Calculated properties

compound  case  method  remark  passivation reaction energy (negative if exothermic) exchanging atoms with hcp Zn and α-Ga (Fermi level at mid-gap of GaN) [eV]
a Ga dangling bond (backed by three N) with Zn in place of the Ga near the interface of Si3N4 on the polar faces of GaN  0.6 Å into the GaN from interface 1, the Ga face, (0001), of GaN against Si3N4  r2SCAN  one site in one model; not checked against measurements  0.46